First-principles data

V<sub>4</sub>CoAuC<sub>2</sub> [P-6m2] by r2SCAN meta-GGA → formation energy from the elements -0.3 eV per atom
Rb<sub>3</sub>CuCd<sub>2</sub>F<sub>9</sub> [C2/m] by r2SCAN meta-GGA → formation energy from the elements -2.6 eV per atom
AlAs<sub>3</sub>O<sub>9</sub> [Cc] by r2SCAN meta-GGA → formation energy from the elements -1.6 eV per atom
In<sub>12</sub>Bi<sub>3</sub>Sb [P4/mmm] by r²SCAN+rVV10 → formation energy from the elements 0.0 eV per atom
Ta<sub>4</sub>Fe<sub>7</sub>Si<sub>6</sub> [Im-3m] by r2SCAN meta-GGA → formation energy from the elements -0.3 eV per atom
Ni<sub>9</sub>Ge<sub>2</sub>Sb [P4/mmm] by r2SCAN meta-GGA → formation energy from the elements -0.2 eV per atom
Sc<sub>3</sub>Pd [Immm] by r2SCAN meta-GGA → formation energy from the elements -0.4 eV per atom
Sc<sub>5</sub>Ir [C2/m] by r2SCAN meta-GGA → formation energy from the elements -0.4 eV per atom
Ba2Ag3GaGe4 [P-4m2] by r2SCAN meta-GGA → formation energy from the elements -0.3 eV per atom
Ti<sub>2</sub>CoIrAs<sub>2</sub> [Pm] by r2SCAN meta-GGA → formation energy from the elements -0.9 eV per atom
Ag<sub>2</sub>Au<sub>8</sub>Bi [C2/m] by r2SCAN meta-GGA → formation energy from the elements 0.0 eV per atom
Tl<sub>3</sub>CuF<sub>6</sub> [R-3m] by r2SCAN meta-GGA → formation energy from the elements -1.9 eV per atom
Fe2RhPt6 [C2/m] by r2SCAN meta-GGA → formation energy from the elements -0.2 eV per atom
Sc<sub>3</sub>BiP<sub>2</sub> [P6<sub>3</sub>/mmc] by r2SCAN meta-GGA → formation energy from the elements -1.4 eV per atom
Mg3CuZn8 [R3m] by r2SCAN meta-GGA → formation energy from the elements -0.1 eV per atom
Sr(IO3)2·H2O [C2/c] by r2SCAN meta-GGA → formation energy from the elements -1.1 eV per atom [measured: Sr(IO3)2(H2O)1 (phase not stated): formation enthalpy -1310.4 kJ/mol (298 K)]